Calculated properties

Task: estimate the HSE06 hybrid DFT result for the (110) surface of Ba3In2As4 (space group C2/m) (12.5 Å film).
Answer: mean distance to the nearest neighbour 2.805 Å, distance between the film's outermost nuclei 11.60 Å and shortest distance between two atoms 2.525 Å

Task: estimate the r2SCAN meta-GGA result for a neutral As vacancy in SrAuAs (space group P63/mmc) (24-atom cell) (remark: doubtful).
Answer: net spin moment of the cell 0.334 μB and largest spin moment on one atom 0.016 μB